Simulation summary

Im-3m Li(100) on Pnma SrNbO3(010) | r²SCAN+rVV10 | separation work 1.27 J/m^2 | shortest interatomic distance across the interface 1.92 Å | Φ(film) − Φ(substrate) 0.843 eV
hexagonal TiB2(10-12) on tetragonal Cu2CdGeTe4(001) | r²SCAN+rVV10 (remark: this method failed a lab check: work of separation) | separation work 2.30 J/m^2
Fm-3m CaTe(100) on Pnma Cd2GeAs4(001) | r²SCAN+rVV10 | separation work 0.366 J/m^2 | shortest interatomic distance across the interface 3.01 Å | interface dipole barrier -0.725 eV
Pm-3m LuPd(100) on Fm-3m TiN(100) | r²SCAN+rVV10 | separation work 2.31 J/m^2 | shortest interatomic distance across the interface 2.33 Å | Φ(film) − Φ(substrate) 0.903 eV